1. Ag2GeSiS4 in Pmn21: LAK (remark: doubtful: it includes the strain energy of another functional's geometry) E_f -0.46 eV atom⁻¹
2. Ga5AlP2As4 in Cm: mBEEF (remark: doubtful: it includes the strain energy of another functional's geometry) E_f -0.48 eV atom⁻¹
3. Li2CdSiTe4 in I-42m: LDA E_f -0.45 eV atom⁻¹
4. intermetallic Ca2Ni in Pnma: GGA-PBEsol E_f -0.11 eV atom⁻¹
5. MoW3ReS9Te in Cm: HSE06+D3(BJ) E_f -0.81 eV atom⁻¹
6. tungsten nitride (W2N3) in P63/mmc, sheet, 1-layer: PET-MAD-S 1.6 (machine-learned potential) (remark: doubtful: it includes the strain energy of another functional's geometry) E_f -0.21 eV atom⁻¹
7. PtPdTe2Se2 in Pc: GGA-PBEsol E_f -0.29 eV atom⁻¹
8. TiVN in P3m1: GGA-PBEsol E_f -1.25 eV atom⁻¹